Simulation summary

Formula; Symmetry; System; Method; Remark; Result
Ru(0001) with adsorbed CH3CH2NHCH3; -; -; optB88-vdW//rev-vdW-DF2; the same calculation in rev-vdW-DF2 missed its lab check; "adsorption energy E_ads (negative = bound) -1.46 eV; ΔE_form with CH4, NH3 and H2 gases as the energy reference 0.97 eV"
amorphous In2O3 (a-In2O3); -; "In atom (with a share of the trapped electrons; neighbours O at 2.05, 2.07 and 2.29 Å; nearest metal In at 2.87 Å; 1.62 Å from the defect) at an O vacancy (charge 0; the missing O was bonded to 4 In; nearest metals In at 1.6 Å, In at 1.8 Å, In at 2.2 Å, In at 2.5 Å and In at 3.6 Å)"; r2SCAN; "not checked against measurements; a learned potential made the glass; with the core hole its sign may differ"; "initial-state In 1s core-level binding energy shift relative to the In average in the defect-free film 0.29 eV; In 1s BE shift (initial state only, same atom, defective minus pristine) 0.33 eV"
a-SiO2 (4.1 OH/nm²); -; "reaction Ru(PhEt)(Et-chd) → Ru(PhEt)* + Et-chd (Ru(PhEt)(Et-chd) = (1-ethyl-1,4-cyclohexadiene)(ethylbenzene)ruthenium) at a full inhibitor layer of (dimethylamino)trimethylsilane (bound by SiMe3(NMe2) + H* → SiC3H9* + C2H7N; 2.8 per nm²), surface cell area 1.45 nm²"; ωB97M-V//r2SCAN+rVV10; "not checked against measurements; a higher saddle may lie on the way; from a constrained structure, not a true saddle; one patch of a glass that a learned potential made; the constraint may raise the top; the slab has a lower form; the top is only rough"; "apparent activation energy relative to the separated reactants 3.04 eV; change in transition-state energy on inhibition, inhibited minus uninhibited, most favourable site on each surface 2.65 eV"
OSiO/RuAl(100) (Al-terminated); -; -; RPBE//rev-vdW-DF2; the same calculation in rev-vdW-DF2 missed its lab check; ΔE_form with H2O, SiH4 and H2 gases as the energy reference -2.46 eV
fluorinated bixbyite Y2O3(111) with 3.1 F/nm²; -; reaction Y(hfac)3* → Y vacancy + Y(hfac)3(g) at a top Y atom (originally bonded to 3 O and 3 F), 1.94 nm² supercell; ωB97M-V//r2SCAN+rVV10; "not checked against measurements; a state may be metastable"; E_des of the etch product 6.49 eV
(100) HfF4 surface; -; reaction Hf* + 4 F* + 2 Si(CH3)3(OCH3)(g) → Hf vacancy + HfF2(OCH3)2(g) + 2 SiF(CH3)3(g) at a top Hf atom (originally bonded to 6 F), 1.52 nm² supercell; ωB97M-V//r2SCAN+rVV10; r2SCAN+rVV10 missed its lab check on which materials etch; overall energy of reaction per atom etched 3.40 eV
Pt2CdZn; P4/mmm; (110) top surface, current in that plane and perpendicular to [1-10], single crystal with fully diffuse surfaces; r2SCAN + a Boltzmann size-effect model; "not checked against measurements; its bulk resistivity comes from a calculation that missed its lab check"; "electrical resistivity at T = 295 K for a square cross-section interconnect line with 5 nm width 22.5 micro-ohm cm; electrical resistivity at T = 295 K for a square cross-section interconnect line with 10 nm width 12.6 micro-ohm cm; electrical resistivity at T = 295 K for a square cross-section interconnect line with 20 nm width 7.57 micro-ohm cm"
the aqueous reaction H2O2 + GeF2(SiH3)2 → H2O + GeF2(SiH3)(OSiH3); -; undissociated molecules at 1 mol/L in pure water, no explicit solvent; LC-ωPBE-D3(BJ)/SMD//B3LYP-D4; checked against only a few measurements; ΔG at 25 °C -443.6 kJ/mol
breakdown of Mo(CO)2(NO) already adsorbed on molybdenum (110) into Mo(CO)(NO)* and CO*; -; -; rev-vdW-DF2; the barrier may be far too high, as the path may not begin at the reactant's lowest pose; "length of the breaking Mo-C bond in the transition state 3.09 Å; ν_imag of the transition state (magnitude, slab frozen) 56 cm^-1; q_ads(TS), net Bader charge -2.48 e; zero-point energy correction to the forward activation energy 0.01 eV"
low-density amorphous structure of InGaZnO4 at 5.53 grams per cubic centimetre; -; "In atom (bonded to 5 O; to 6 O without the defect; 2.42 Å from the defect) at an O vacancy (charge 0; the missing O was bonded to 1 In, 2 Ga and 1 Zn; nearest metals Zn at 1.5 Å, Ga at 1.7 Å, Ga at 2.3 Å, In at 2.4 Å and Ga at 3.7 Å)"; HSE06 on r2SCAN geometries; "such values missed their lab check, which had only other elements; a learned potential made the glass"; ¹¹⁵In NMR quadrupolar coupling parameter C_Q -256 MHz
amorphous Si3N4, surface groups: 4.3 NH2/nm² + 4.3 NH/nm²; -; dimethylbis(methylcyclopentadienyl)hafnium adsorbed, surface cell area 2.33 nm²; r2SCAN+rVV10; "one patch of a glass that a learned potential made; the slab has a lower form"; "shortest adsorbate–surface C–H distance (C of the adsorbate, H of the surface) 2.36 Å; q_Bader of the adsorbed molecule 0.00 e"
amorphous In-Zn oxide (In:Zn = 1:3); -; Zn atom (bonded to 4 O at 1.93 to 1.98 Å) (the lower in coupling of 2 such), defect-free, quenched sample 2; r2SCAN; "such values missed their lab check; a learned potential made the glass"; "⁶⁷Zn quadrupolar coupling constant C_Q -12.7 MHz; EFG asymmetry parameter η 0.74"
surface reaction Co(cyclo[CCHCHCHCH])(ads) → Co(ads) + cyclo[CCHCHCHCH](ads) on CoSi2(111) (Si termination); -; -; rev-vdW-DF2; this method puts whole depositions too far uphill; reaction energy for separately adsorbed reactants and products 0.50 eV
a-BN with sp² hybridization; -; one H2 molecule; PBE0-D3(BJ) on r2SCAN+rVV10 geometries; "not checked against measurements; the glass is a bond-switching model; for the intact gas, which may also react with the glass"; median lowest-site insertion energy E_ins (5 cells, free-gas reference, negative = bound) -0.16 eV
amorphous 1:1:4 indium-gallium-zinc oxide; -; "In atom (with a share of the trapped electrons; neighbours O at 2.08, 2.12, 2.17 and 2.17 Å; nearest metal Ga at 2.77 Å; 2.55 Å from the defect) at an O vacancy holding one H (charge -1; as H on metal; the missing O was bonded to 1 In and 2 Zn; nearest metals Zn at 1.9 Å, Zn at 1.9 Å, In at 2.5 Å, Zn at 3.0 Å and Ga at 3.1 Å)"; HSE06 ΔSCF on r2SCAN geometries; "not checked against measurements; a learned potential made the glass; metals trap two of the electrons, and in HSE06 such forms are almost never as stable as charge +1; includes a lasting rearrangement of the glass; without the cell's charged background, about 0.2 eV higher per unit of positive charge"; In 3d core-level binding energy shift relative to the In average in the defect-free film -0.22 eV
cubic Sc2O3; -; interstitial magnesium atom; HSE06; -; "shortest Mg–O bond length, q = +2 2.06 Å; shortest Mg–O bond length, q = +1 2.05 Å; shortest Mg–O bond length, q = 0 2.04 Å"
baddeleyite-type HfO2; -; sodium-on-hafnium substitution; DD-RSH-CAM; -; "most positive thermodynamically stable charge state 1 e; lowest stable charge state -3 e"
CHCCHC adsorbed on Ir(111) precovered with 5.8 O per nm²; -; 1.03 nm² cell; rev-vdW-DF2; -; "net atoms-in-molecules (AIM) charge of the adsorbate -0.51 e; change in work function due to adsorption -0.72 eV; largest harmonic frequency of the adsorbed species 3067 cm^-1"
amorphous 4:2:3 indium-gallium-zinc oxide; -; "H atom (neighbours In at 1.84 Å (which has 6 O), In at 1.87 Å (5 O); nearest O at 2.73 and 2.74 Å) at an O vacancy holding one H (charge -1; as H on metal; the missing O was bonded to 2 In and 1 Ga; nearest metals In at 1.9 Å, In at 2.1 Å, Ga at 2.9 Å, In at 3.1 Å and Ga at 3.2 Å)"; LAK on r2SCAN geometries; "such values missed their lab check, which had only other elements; a learned potential made the glass; it may ionize in a larger cell; metals trap two of the electrons, and in HSE06 such forms are almost never as stable as charge +1; includes a lasting rearrangement of the glass"; "nuclear quadrupole coupling constant C_Q of ²H 0.070 MHz; EFG asymmetry parameter η 0.19"
ScAl3; No. 221; N atoms randomly occupying interstitial sites, N_defects/N_sites = 2.9/100; PBEsol; -; "RMS atomic displacement from lattice sites 0.04 Å; largest principal strain against the perfect crystal at equal volume (in any cell, uncertain by up to 2 points) 0.4 %; average CN (interstitial–Al) 4; average CN (interstitial–Sc) 2"
a shorted capacitor of wurtzite Al0.67Sc0.33N (0001) between Ti-ended TiN(111) electrodes; -; 8 cation planes thick, ordered alloy with zigzag chains of the rarer cation, rock-salt TiN strained to fit the film, single domain, with 1/3 N added for each outermost cation at its top interface, polarized away from the top interface; PBEsol on r2SCAN+rVV10 geometries; "not checked against measurements; the electrode is strained by up to 5.6%; an interface reacted; includes any change in the interface's reconstruction"; nitrogen addition energy measured from the stoichiometric interface, with an uncorrected N2 reference at 0 K -1.06 eV per N added
interstitial Bi in amorphous TaN; -; relaxed from the largest voids, site-averaged; PBEsol on r2SCAN geometries; "not checked against measurements; a learned potential made the glass"; E_sol vs. bulk Bi 2.00 eV
Ca-substituted m-phase ZrO2 (P21/c) with a Ca cation fraction of 3.12% and a compensating O-vacancy fraction of 1.56%; -; epitaxial constraint: polar phase (111), biaxial strain +1%, orientation of lowest energy for this phase, 1 SQS, Zr31CaO63; r2SCAN+rVV10; -; "density ρ 5.972 g/cm3; effective polar phonon wavenumber 338 cm^-1"
gaseous Ag(allyl)⁺; -; doublet, cation of: (allyl)silver; ωB97X-D3(BJ); -; "minimum Ag–C distance between central atom and ligand 2.301 Å; longest Ag(center)–C(ligand) distance 3.048 Å"
otherwise H-terminated Si(001)-2×1; -; "band of the Si-H stretch of SiH bonded to three Si (2 modes per cell) at the reacting site after the step Cl* + H* → HCl(g) (with one atom from each of two neighbouring top atoms that aren't dimerised (SiH-Cl and SiH-H); each site atom also has an outer H), 2.4 nm² surface cell"; r2SCAN+rVV10; the product may have lower forms; "avg. bond length (stretching bonds) 1.493 Å; longitudinal interatomic force constant (Cartesian IFC) of the bond 16.1 eV/Å²"
oxygen vacancy near the a-Al2O3/a-InGaZnO4 interface; -; at a depth of 2.0 Å in amorphous Al2O3 from interface 1, with 2 Al and 1 In nearest neighbors; HSE06; "one site in one model; one charge is only metastable; a lower structure may be missing; this method missed its lab check; includes rebonding"; configuration coordinate displacement ΔQ for the +2/0 transition 21.3 amu^½ Å
zinc-blende AlAs; -; cadmium-on-aluminum substitution; HSE06; -; "shortest Cd–As bond length, q = 0 2.55 Å; off-center distance of the Cd dopant, charge state 0 0.07 Å; shortest Cd–As bond length, q = -1 2.57 Å; off-center distance of the Cd dopant, charge state -1 0.04 Å"
gaseous BFI⁻; -; singlet, anion of: fluoroiodoboron; ωB97X-D3(BJ); -; zero-point energy 0.103 eV
adlayer of CH3C on the Si-terminated (110) surface of Mo3Si; -; supercell area of 1.35 nm²; RPBE//rev-vdW-DF2; not checked against measurements; "average formation energy per adsorbate with respect to CH4 and H2 gases, 9.6 adsorbates/nm² 3.19 eV; average formation energy per adsorbate with respect to CH4 and H2 gases, 10.3 adsorbates/nm² 3.37 eV; average formation energy per adsorbate with respect to CH4 and H2 gases, 11.8 adsorbates/nm² 3.72 eV"
amorphous 5:1:6 indium-gallium-zinc oxide; -; "O atom (bonded to 1 In and 3 Zn; 3.90 Å from the defect) at an O vacancy holding one H (charge -1; as H on metal; the missing O was bonded to 4 In; nearest metals In at 1.7 Å, In at 2.2 Å, In at 2.3 Å, In at 2.6 Å and In at 3.7 Å)"; r2SCAN; "not checked against measurements; a learned potential made the glass; it may ionize in a larger cell; metals trap two of the electrons, and in HSE06 such forms are almost never as stable as charge +1; without the cell's charged background, about 0.2 eV higher per unit of positive charge; with the core hole its sign may differ"; "initial-state O 1s core-level binding energy shift relative to the O average in the defect-free film 0.52 eV; O 1s BE shift (initial state only, same atom, defective minus pristine) 0.26 eV"
B1 HfN; -; Fuchs–Sondheimer p = 0, no grain-boundary scattering, averaged over orientations; PBEsol + a Boltzmann size-effect model; "not checked against measurements; its bulk resistivity comes from a calculation that missed its lab check"; "electrical resistivity at T = 295 K for a square cross-section interconnect line with 5 nm width 23.5 micro-ohm cm; electrical resistivity at T = 295 K for a square cross-section interconnect line with 10 nm width 16.8 micro-ohm cm; electrical resistivity at T = 295 K for a square cross-section interconnect line with 20 nm width 13.6 micro-ohm cm; electrical resistivity at T = 295 K for a square cross-section interconnect line with 50 nm width 11.8 micro-ohm cm"
In-Zn-O in the amorphous phase (In:Zn at. ratio 5:1); -; "In atom (bonded to 6 O; 2.73 Å from the defect) at interstitial H (charge +1; as a hydroxyl; nearest metals Zn at 2.6 Å, In at 2.7 Å, Zn at 2.8 Å, In at 2.9 Å and In at 3.2 Å)"; HSE06 on r2SCAN geometries; "such values missed their lab check, which had only other elements; a learned potential made the glass"; ¹¹⁵In NMR quadrupolar coupling parameter C_Q 186 MHz